single Ru-for-Ir substitution 4.4 Å under the mixed Al–Ir termination of IrAl(110) | BEEF-vdW on rescaled rev-vdW-DF2 geometries (remark: the same calculation in rev-vdW-DF2 missed its lab check on pure metals) | ΔE_sub (Ru from Ru(s), Ir to Ir(s)) 0.11 eV
B2 OsHf, DFT-r2SCAN optimised crystal structure | r2SCAN+SOC | ρ₀ × λ, isotropic constant electron mean free path 31.0 ×10⁻¹⁶ Ω m²
free pair of neutral fluorine and selenium atoms, lowest electronic state obtained, classical binary collision, repulsive part of the potential only, energy in the centre-of-mass frame | scalar-relativistic MP2 (remark: not checked against measurements) | transport cross-section σtr at E = 100 eV 2.57 Å² | transport cross-section σtr at E = 300 eV 1.58 Å² | transport cross-section σtr at E = 1000 eV 0.753 Å² | transport cross-section σtr at E = 3000 eV 0.339 Å²
alpha-quartz silicon(IV) oxide in P3_221, interstitial Li atom, in the energetically most favorable arrangement on its migration route | DFT (PBEsol) (remark: not checked against measurements) | minimum eigenvalue of the elastic dipole tensor P(q = +1), electron chemical potential at the VBM (positive for a defect that expands the host) 0.0 eV | P2 (principal elastic dipole components ordered P1 ≤ P2 ≤ P3, positive = expansive), q = +1, EF = E_VBM 0.8 eV | highest principal component of the elastic dipole tensor, P_max (charge state +1, Fermi level at the valence band maximum, positive for expansion of the host) 1.9 eV
ZnO in the P63mc structure containing 5.9×10²⁰ fluorine impurities per cubic centimeter on 1.39% of the oxygen lattice positions, without spin-orbit coupling, periodic arrangement of neutral dopant atoms, undoped bulk r2SCAN cell dimensions | TASK on r2SCAN geometries (remark: the same calculation in HSE06 missed its lab check) | εF − εv 2.807 eV | doping-induced increase in optical bandgap 0.833 eV | m*e,opt 0.400 m₀ | ħω_p 1.42 eV
dissociative electron ionisation of an isolated SF3Br molecule giving neutral SF3, Br⁺ and 2 outgoing electrons | ωB97M-V//ωB97X-D3(BJ) (remark: not checked against measurements) | Eth (thermochemical, 0 K) 13.45 eV
β-trisilicon tetranitride in P6_3/m, Re-for-Si substitution, lowest-energy configuration for each charge state | DFT (r2SCAN) (remark: not checked against measurements) | donor level (+/0) above Ev 1.71 eV | pressure coefficient of the (+1/0) charge transition level with respect to the valence band edge 4 meV/GPa | pressure coefficient of EC − ε(+1/0) 11 meV/GPa
cubic calcium difluoride, F-site vacancy, lowest-energy configuration for each charge state | DFT (r2SCAN) (remark: the supercell may bias an open shell's anisotropy; not checked against measurements) | one third of the trace of the isotropic elastic dipole tensor, Tr(P)/3, in the 0 charge state (positive if the defect expands the lattice) 0.6 eV
a-HfO2/a-In2O3 interface with a nearby oxygen vacancy, 0.6 Å into the amorphous In2O3 from interface 1, total charge +2, reaction: H in the O vacancy + H on a nearby anion → the vacancy + H2 | DFT (r2SCAN) (remark: one path at one site in one model; the reactants have a lower arrangement; not checked against measurements) | energy barrier from the initial state to the transition state 0.68 eV | energy of reaction (final minus initial state) 0.48 eV
CH3CH(CH3)OH adsorbed on Co(0001) | optB88-vdW//rev-vdW-DF2 (remark: the same calculation in rev-vdW-DF2 missed its lab check) | adsorption energy ΔE_ads (exothermic negative) -0.78 eV | formation energy w.r.t. CH4(g) + H2O(g) + H2(g) 1.34 eV
YAG (yttrium aluminium garnet), interstitial Ti atom | G₀W₀@r2SCAN + r2SCAN relaxation energies (remark: a lower state may be missing; less sure for a partly filled d or f shell; an unsure finite-size correction; the host's gap may be too narrow; not converged with the cell's size; not checked against measurements) | transition level (4+/3+) above Ev 3.19 eV
free pair of neutral arsenic and cadmium atoms, arsenic projectile, cadmium target at rest, energies in the laboratory system, classical scattering by the repulsive branch of the lowest state identified | scalar-relativistic r2SCAN (remark: not checked against measurements) | nuclear stopping cross section per target atom at a projectile energy of 167 eV 362 eV Å² | nuclear stopping cross section per target atom at a projectile energy of 500 eV 704 eV Å² | nuclear stopping cross section per target atom at a projectile energy of 1666 eV 1300 eV Å² | nuclear stopping cross section per target atom at a projectile energy of 4999 eV 2040 eV Å²
F in place of one Sc atom 4.9 Å below the Al/Sc-terminated Al3Sc(111) surface, F relaxes off the site | rev-vdW-DF2 (remark: this method missed its lab check on pure metals) | substitution energy of F for Sc (F referenced to gas-phase HF minus ½ H2, Sc to solid Sc) 2.27 eV
bare α-Al2O3(0001), Cl atom (in Cl3Si; bonded to Si, and to Al of the surface) of reacted SiCl4 (split into Cl3Si (on Al and O) and Cl (on Al)), coverage 0.73 per nm² | PBEsol ΔSCF on r2SCAN+rVV10 geometries (remark: its lab check passed, but had no case like this; other products may be lower) | Cl 2p3/2 XPS binding energy referred to the vacuum level of the surface before adsorption and calibrated to a single measured peak 205.82 eV
amorphous In-Ga-Zn oxide (In:Ga:Zn = 2:1:2), O atom (bonded to 1 In, 1 Ga and 2 Zn; to 1 In, 1 Ga and 3 Zn without the defect; 3.41 Å from the defect) at an O vacancy (charge +2; the missing O was bonded to 1 In and 2 Ga; nearest metals Ga at 2.6 Å, In at 2.7 Å, Ga at 2.8 Å, Zn at 3.3 Å and Ga at 3.3 Å) | LAK on r2SCAN geometries (remark: such values missed their lab check; a learned potential made the glass) | ¹⁷O QCC (C_Q) 2.30 MHz
H-terminated Si(001)-(2×1) except at the reaction site, reaction SnH4(g) → SnH3* + H* (dissociative adsorption) at the two atoms of one dimer (bare Si and bare Si), A = 2.36 nm² per surface cell | transition-state theory on rev-vdW-DF2//r2SCAN+rVV10 (remark: r2SCAN+rVV10 missed its lab check on barriers; a lower path may exist) | log rate (base 10, s⁻¹ per free site) with the gas at 1 Torr as the initial state, at 600 °C 4.5 | log rate (base 10, s⁻¹ per free site) with the gas at 1 Torr as the initial state, at 800 °C 4.1 | log rate (base 10, s⁻¹ per free site) with the gas at 1 Torr as the initial state, at 1000 °C 3.9